DFT results

Q: What does AM05 give for AgTi7 (space group Fm-3m)?
A: The calculated E_gap is 0.00 eV.

Task: estimate the PET-OMat-S (machine-learned potential) result for RhCo5 (space group P-62m, No. 189).
Answer: lowest optical phonon frequency at Γ (imaginary shown as negative) 153.9 cm⁻¹

Task: estimate the DD-PBE0 result for PbHg2S3 (space group P3m1, No. 156).
Answer: calculated E_gap 0.85 eV

Task: estimate the DFT-LDA result for Na4HgP2 (space group R-3m, No. 166).
Answer: calculated E_gap 0.81 eV

Task: estimate the DFT (PBEsol) result for ZnY2GeN4 (space group I-42m, No. 121).
Answer: Debye characteristic temperature from elastic data 323.6 K

Q: What does EAM (force field) give for PdFe (space group Pm-3m, No. 221) (remark: not the ground state)?
A: The G_Hill is 42.67 GPa, the Hill-averaged Young's modulus is 118.1 GPa, the elastic constant C11 is 186.7 GPa, the elastic constant C12 is 162.0 GPa, the elastic constant C44 is 91.28 GPa and the polycrystalline Poisson's ratio ν (Hill average) is 0.384.

Task: estimate the DFT (r2SCAN) result for Ag3HfF7 (space group R3m).
Answer: E_form -2.54 eV/atom

Q: What does PBEsol+D3(BJ) give for C3H6N8 (space group P-1, No. 2)?
A: The calculated E_gap is 3.95 eV.